Simulation summary

With rev-vdW-DF2, we obtain for a HfRu3Sc2(101) slab [P4/mmm] (9.1 Å thin film) (remark: doubtful: it includes the strain energy of another functional's geometry) a surface formation energy of 2.59 J/m2.
With r2SCAN, we obtain for an AsNi5(110) slab [C2/m] (8.1 Å thin film) an electron work function of 4.95 eV.
With r2SCAN0, we obtain for Cu substituting for Zn in K4ZnSb2 [R-3m] (1 in 4) a M_tot per cell of 1 μ_B and a largest local magnetic moment (spin contribution) of 0.245 μ_B.
With PET-OMat-S (machine-learned potential), we obtain for a neutral vacant S site (site 8 of 8) in Cd7HgS8 [P3m1] (48-atom supercell, elemental reference states) a defect formation energy of 1.94 eV.
With LDA, we obtain for Cl at the Se position (next to 6 Pb) in Pb3Se2Sn2Te3 [R3m] (16.7% Cl-doped) a calculated E_LUMO − E_HOMO of 0.000 eV.
With HISS, we obtain for Bi3InTe6 [Cmc21] a calculated bandgap energy of 0.78 eV.
Calculations on a neutral vacant Sc site in AgCuScY [P4mm] (32-atom supercell, elemental reference states) with SG4 (remark: doubtful: it includes the strain energy of another functional's geometry) yield a defect formation energy of 1.65 eV.
With vdW-DF-cx, we obtain for the (100) surface of VCo5 [Cmmm] (8.7 Å film) (remark: doubtful) a magnetization M of 0.80 μ_B/atom.
Calculations on C at the O position (next to 1 Sn) in Ruddlesden-Popper dibarium stannate (12.5% C-doped) with r2SCAN yield a M_tot per cell of 2 μ_B and a largest local magnetic moment (spin contribution) of 1.233 μ_B.
Calculations on a 2D form of chromium disulfide [R3m] (layer count 4) with rVV10 yield a calculated bandgap energy of 0.38 eV.
Calculations on BaCoLa2 [P-3m1] with r2SCAN+rVV10 yield a formation energy per atom of 0.06 eV per atom.
With r2SCAN, we obtain for Co2Hf3Li3 [P-62m] a calculated bandgap energy of 0.00 eV.
With optB88-vdW, we obtain for a BIr4Mg2Sc2(101) slab [I4/mmm] (18.7 Å thin film) a calculated bandgap energy of 0.00 eV.
Calculations on an Al2B2Co3(100) slab [Cmmm] (5.8 Å thin film) with PBEsol yield a calculated bandgap energy of 0.00 eV.
Calculations on Li substituting for Pt (next to 11 Pt and 1 Ti) in TiPt8 [I4/mmm] (6.25% Li) with r2SCAN yield an a of 8.336 Å, a c-axis lattice parameter of 3.885 Å, an average distance from the impurity site to the 12 nearest atoms of 2.761 Å and a relative change in volume per atom of -1.025 %.
Calculations on Pt2Se3Te [P1] with r2SCAN+D3(BJ) yield a density of states N(E) averaged over approximately E_F ± 0.4 eV of 0.279 states/eV per atom.